DFT results

Within r²SCAN, a neutral Ti self-interstitial in Mg6TiO8 in Fm-3m, cubic (30-atom cell) is found to have a maximum host-atom displacement of 2.927 Å. Within rVV10, N substituting for O (1-fold site) in BaH5O3Br in P4/nmm (1 in 12) (remark: doubtful: this method may have relaxed the cell to another structure than the given one) is found to have a ΔE_sub of 5.1 eV. Within r²SCAN, a Ba-on-La substitution in La2Pt4AlGe3 in P-4m2, tetragonal (1 in 8) is found to have a near-Fermi-level density of states (DOS, window half-width ≈ 0.4 eV) of 0.514 states/eV per atom. Within MS-PBEl, the (001) surface of Ta5NbW6 in Immm (20.4 Å film) is found to have a near-Fermi-level density of states (DOS, window half-width ≈ 0.2 eV) of 0.776 states/eV per atom.